Calculated properties

At the PBEsol level, YScGaN3 in I4mm shows a calculated energy band gap of 0.6 eV. At the LDA (VWN) level, LuInGa2O6 in R3 shows a calculated energy band gap of 2.4 eV.